rhombohedral BiF₆Fr (space group R3̄) by SOGGA => conduction-band effective mass 1.01 m_e
tetragonal AlPt₂SrZn (space group I4̄m2) by LAK => average volume per atom 20.5 Å³/atom
cubic AlPt₂ (space group Fm3̄m), at the lattice parameters of Au₂Al by r²SCAN => ⟨d_NN⟩ 2.615 Å, Pt-site bond length averaged over the 4 nearest neighbours 2.615 Å
rhombohedral ordered In₀.₇₅Ga₀.₂₅Se₀.₅S₀.₅ (space group R3m), at p = 6 GPa by r2SCAN+D3(BJ) => average volume per atom 23.4 Å³/atom
Sc2InAlN4 (space group Pm) by r²SCAN (remark: doubtful) => harmonic mean of the directional hole effective masses 1.067 m_e
monoclinic AgCoTe₄ (space group P2/m), at p = 1 GPa by HSE (remark: without LO-TO splitting) => maximum zone-center phonon frequency (no LO-TO splitting) 260 1/cm
B3GaP4 (space group P3m1) by GFN1-xTB (tight binding) => polycrystalline shear modulus in the Voigt-Reuss-Hill approximation 76.28 GPa, aggregate Young's modulus Y (VRH) 189.2 GPa, second-order elastic constant C11 234.8 GPa, second-order elastic constant C12 56.08 GPa, second-order elastic constant C13 51.21 GPa, second-order elastic constant C33 312.7 GPa
tetragonal AgBiOSe (space group P4/nmm) by SevenNet-l3i5+D3(BJ) (machine-learned potential) => average volume per atom 18.7 Å³/atom
Sr2Ru4Ge2AsP (space group Amm2), +2% biaxial strain in the (100) plane by r²SCAN => longest Ge–X distance (X = first-shell neighbor) 2.442 Å, (100) out-of-plane strain -0.770 %
tetragonal ordered Cd₀.₅Zn₀.₅SnSb₂ (space group I4̄) by HSE => average volume per atom 33.3 Å³/atom
monoclinic S₄Te₃Y₄ (space group C2/m), shear strain of +2.4% between the [100] and [010] directions by HSE => calculated direct band gap 2.189 eV
monoclinic LiRbS₂Zn (space group C2/c) by r2SCAN+D4 => calculated bandgap 3.33 eV
orthorhombic HNSr (space group Cmcm) by HSE => calculated direct band gap 2.438 eV
Sr2Ca2Mg2P2BiSb (space group Cm) by LDA => harmonic mean of the directional hole effective masses 0.362 m_e, formation energy referenced to the Cmc21 phases of SrCaMgPSb and SrCaMgPBi 0.847 meV atom⁻¹
triclinic ordered BaSrTiTe₃.₅Se₀.₅ (space group P1), at p = 2 GPa by r2SCANh => calculated direct band gap 1.557 eV
cubic Cu₃Ge (space group Pm3̄m) by HSE => E_form 0.00 eV/atom